r²SCAN+SOC predicts that Ir_Zr in zirconium monosulfide (ZrS) (space group P4/nmm, no. 129) (1 in 16) (remark: doubtful: it includes the strain energy of another functional's geometry) has a substitutional energy of 2.01 eV.
hybrid DFT (HSE06) predicts that Al_Ga (site 1 of 2) in BaGa4O7 (space group Pmn2_1, no. 31) (1 in 16) has a calculated largest spacing between adjacent energy levels near the Fermi level of 4.717 eV and a calculated electronic gap between occupied and empty levels of 4.717 eV.
evGW@r²SCAN gives Ga7AlP6As2 (space group Cmm2) a calculated largest spacing between adjacent energy levels near the Fermi level of 1.999 eV and a calculated electronic gap between occupied and empty levels of 1.999 eV.
WC predicts that the (001) surface of HfWS4 (space group P21) (11.7 Å film) (remark: doubtful: it includes the strain energy of another functional's geometry) has a surface energy γ of 0.77 J/m^2.
r²SCAN+D3(BJ) gives a neutral Cd interstitial in Cs2Cd2SPo2 (space group C2/m) (28-atom cell) a calculated largest spacing between adjacent energy levels near the Fermi level of 0.664 eV and a calculated electronic gap between occupied and empty levels of 0.664 eV.
DFT (r2SCAN) predicts that In3AsSb2 (space group Cmc2_1, no. 36) has an atomic volume of 27.2 A^3/atom.
optPBE-vdW gives Ni_Co× in Fe5Co2Ni (space group I4/mmm, no. 139) (32-atom cell, from the pure elements) (remark: doubtful: it includes the strain energy of another functional's geometry) a defect formation enthalpy ΔH_f of 0.31 eV.
DFT-PBEsol predicts that CaZnTa2N2O4 (space group I-42m, no. 121) has a calculated electronic band gap of 0.87 eV.
hybrid DFT (HSE06) gives Ga_C in nickel dicyanamide (NiC4N6) (space group P4_2/mnm, no. 136) (1 in 16) a calculated largest spacing between adjacent energy levels near the Fermi level of 2.560 eV, a calculated electronic gap between occupied and empty levels of 2.560 eV, a total magnetization of the cell of 7 μB and a maximum atom-resolved spin moment of 1.756 μB.
DFT-PBEsol gives Mn2Co5Ni (space group I4/mmm, no. 139) (remark: doubtful: it relaxed to a cell whose proportions differ from the given one's by over 8%) a density of states N(E) averaged over approximately E_F ± 0.4 eV of 1.498 states/eV per atom, a near-E_F spin polarization of 38.87 % and a maximum atom-resolved spin moment of 2.125 μB.
r²SCAN+rVV10 gives the (010) surface plane of La2AgSi (space group P2_1/m, no. 11) (6.6 Å film) a workfunction of 2.90 eV.
DFT (LDA) gives the (100) surface plane of KAg2PSe4 (space group I-42m, no. 121) (13.7 Å film) (remark: doubtful: it includes the strain energy of another functional's geometry) a surface energy γ of 0.26 J/m^2.
hybrid DFT (HSE06) predicts that the (110) surface plane of LuCrO4 (space group I4_1/amd, no. 141) (7.4 Å film) has a net magnetic moment μ of 0.17 μB per atom.
r²SCANh predicts that TaTe4I (space group P-1, no. 2) has a calculated electronic band gap of 0.71 eV.
DFT (LDA) gives the (010) surface plane of Ge3O4 (space group Pbam, no. 55) (8.4 Å film) (remark: doubtful: it includes the strain energy of another functional's geometry) a surface energy γ of 0.51 J/m^2.
DFT (r2SCAN) predicts that the (100) surface of Hf2Ge (space group I4/mcm) (13.1 Å film) has a workfunction of 2.97 eV.
DFT (r2SCAN) predicts that a neutral Pt-on-As antisite in Pt5GaAs (space group P4/mmm) (28-atom cell, from the pure elements) has a defect formation enthalpy ΔH_f of 1.99 eV.
DFT (r2SCAN) gives Ti5Ge3N (space group P6_3/mcm, no. 193) an a of 7.496 angstrom and a length of lattice vector c of 5.238 angstrom.
hybrid DFT (HSE06) predicts that Al substituting for Ge (site 1 of 5) in VMo3Ge5Si3 (space group Pm) (1 in 10) has a substitutional energy of 0.22 eV.
r²SCAN+D3(BJ)-ATM predicts that the (10-10) surface of ScAuSn (space group P63mc) (15.7 Å film) has a density of states N(E) averaged over approximately E_F ± 0.2 eV of 0.352 states/eV per atom.
r²SCAN+D3(BJ)-ATM gives V substituting for Nb (site 1 of 3) in Nb10Ga6C (space group P-31m) (1 in 30) a density of states N(E) averaged over approximately E_F ± 0.4 eV of 0.527 states/eV per atom.
PBEsol+DMFT predicts that Ir_Co in VCoPtPd (space group I-4m2, no. 119) (1 in 8) has a long-time d-shell moment in the paramagnet (maximum over sites) of 0.799 μB and a largest instantaneous d-electron local moment of 1.978 μB.
DFT-PBEsol predicts that VRu2Zn (space group P4/mmm, no. 123) has a ΔE_f of -0.22 eV atom⁻¹.
DFT-PBEsol gives Ta8NiB6 (space group Amm2, no. 38) (middle pair) a density of states N(E) averaged over approximately E_F ± 0.4 eV of 0.499 states/eV per atom and an E_int of the pair (< 0 for attraction) of -0.659 eV.
HSE03 gives Al_Ga× in ordered SrGa0.5Al3.5 (space group P-4m2, no. 115) (40-atom cell) a density of states N(E) averaged over approximately E_F ± 0.4 eV of 0.228 states/eV per atom.
MACE-MPA-0 (machine-learned potential) gives Nb2RuAl3 (space group P6_3/mmc, no. 194) a bulk modulus B_0 of 142 GPa.
DFT-PBEsol predicts that the (10-10) surface plane of PdAuIn2 (space group P-3m1, no. 164) (7.3 Å film) has a calculated electronic band gap of 0.00 eV.
vdW-DF3-opt2 predicts that a two-dimensional crystal of HfNb2Se6 has a density of states N(E) averaged over approximately E_F ± 0.4 eV of 0.527 states/eV per atom.
SCAN+rVV10 gives Cd_Nb in lithium niobite (LiNbO2) (space group P6_3/mmc, no. 194) (1 in 8) (remark: doubtful: it includes the strain energy of another functional's geometry) a substitutional energy of 6.34 eV.
hybrid DFT (HSE06) gives the (110) surface plane of Ti4Ru5Sn (space group P4/mmm, no. 123) (8.7 Å film) a workfunction of 4.50 eV.
DFT (r2SCAN) gives Al_Ga (site 1 of 3) in Sr2Ir3AuGa4 (space group C222, no. 21) (1 in 12) a density of states N(E) averaged over approximately E_F ± 0.4 eV of 0.451 states/eV per atom.
DFT (LDA) predicts that the (100) surface of Ta2Ge (space group Pnma) (13.6 Å film) has a workfunction of 3.36 eV.